{"compound": "Cl/4H-SiC(11-20) at 7.5 Cl per nm², starting from the bare surface", "system": "reaction 1/2 Cl2(g) → Cl(surface), in-plane supercell area: 1.07 nm2", "method": "r2SCAN+rVV10", "remark": "this method missed its lab check on metals", "average ΔE of reaction over the coverage range from zero to the present coverage [eV]": -2.42, "mean differential reaction energy over the coverage step from 3.7 per nm² to this coverage [eV]": -2.39}
{"compound": "gaseous Ge(OH)(OiPr)", "system": "name: hydroxo(isopropoxo)germanium", "method": "G0W0@ωB97X-D3(BJ)//ωB97X-D3(BJ)", "binding energy of occupied level 1 counted down from the HOMO, degenerate levels counted once [eV]": 9.9, "binding energy of occupied level 2 counted down from the HOMO, degenerate levels counted once [eV]": 10.5, "binding energy of occupied level 3 counted down from the HOMO, degenerate levels counted once [eV]": 11.7, "binding energy of occupied level 4 counted down from the HOMO, degenerate levels counted once [eV]": 12.1, "binding energy of occupied level 5 counted down from the HOMO, degenerate levels counted once [eV]": 12.5, "binding energy of occupied level 6 counted down from the HOMO, degenerate levels counted once [eV]": 13.0}
{"compound": "hydroxylated (-111)-oriented monoclinic HfO2 surface with 2.3 × 10¹⁴ terminal and 2.3 × 10¹⁴ bridging OH per cm²", "system": "band of the O-H stretch of OH bonded to two Hf (2 modes per cell) at the reacting site before the step O-H* + RuCp2 → O-Ru(C5H5)* + CpH, slab model with a cell area of 1.3 nm²", "method": "rev-vdW-DF2", "mean bond distance of the stretching bonds [Å]": 0.975}
{"compound": "Au", "space_group": "Fm-3m", "system": "(110) cleavage, split where the atomic layer spacing is 1.46 Å", "method": "r2SCAN", "unrelaxed separation energy at an opening displacement of 0.15 Å [J/m²]": 0.063, "unrelaxed separation energy at an opening displacement of 0.3 Å [J/m²]": 0.210, "unrelaxed separation energy at an opening displacement of 0.45 Å [J/m²]": 0.398, "unrelaxed separation energy at an opening displacement of 0.6 Å [J/m²]": 0.602, "unrelaxed separation energy at an opening displacement of 0.8 Å [J/m²]": 0.873, "unrelaxed separation energy at an opening displacement of 1.05 Å [J/m²]": 1.186}
{"compound": "Si-Si scission by F⁻(aq) (Si model cluster: SiH(SiH3)2-SiH3)", "system": "1 further explicit water, etchant at 1 mol/L, associative path", "method": "r2SCAN-D4/SMD//B3LYP-D4", "remark": "this method missed its lab check; with so few waters the separated reactants lie too high, so the etchant seems too reactive", "Gibbs free energy of the reactant complex relative to the separated reactants at 25 °C [kJ/mol]": 17.7, "Gibbs energy change from the separated reactants to the first intermediate (adduct) at 25 °C [kJ/mol]": 13.3, "free energy of the Si–Si cleavage transition state TS2 at 25 °C relative to the reactants at infinite separation [kJ/mol]": 79.1, "ΔG of the second intermediate vs. separated reactants (bond broken, new group bound to the center, 25 °C) [kJ/mol]": 66.0, "TS3 free energy relative to the reactants at infinite separation (Si-O bond-forming step with H transfer, T = 25 °C) [kJ/mol]": 68.3, "ΔG of the product complex vs. separated reactants (25 °C) [kJ/mol]": -34.7}
{"compound": "gaseous TiBr2", "system": "name: titanium dibromide", "method": "binary-encounter-Bethe (BEB) theory on G0W0 levels//ωB97X-D3(BJ)", "remark": "not checked against measurements", "electron-impact ionisation rate coefficient for Maxwellian electrons at kT = 2 eV [m³/s]": 5.1e-16, "electron-impact ionisation rate coefficient for Maxwellian electrons at kT = 3 eV [m³/s]": 4e-15, "electron-impact ionisation rate coefficient for Maxwellian electrons at kT = 5 eV [m³/s]": 2.4e-14, "electron-impact ionisation rate coefficient for Maxwellian electrons at kT = 10 eV [m³/s]": 1.1e-13}
{"compound": "w-AlN", "system": "Ru incorporated on the Al sublattice, charge +2, spin 1/2, about Cs symmetry, nucleus: Ru with 4 N at 1.86 to 1.96 Å, part of the defect and with the most spin", "method": "HSE06", "remark": "not checked against measurements", "¹⁰¹Ru quadrupole coupling constant CQ [MHz]": 182, "η_EFG": 0.03}
{"compound": "LaCl3 surface with (10-10) orientation", "system": "reaction La(PEt3)* + PEt3(g) → La(PEt3)2* at a top La atom (originally bonded to 8 Cl), in-plane supercell area: 1.96 nm2", "method": "rev-vdW-DF2//r2SCAN+rVV10", "remark": "not checked against measurements; a state may be metastable", "reaction energy of the ligand uptake step [eV]": -0.30}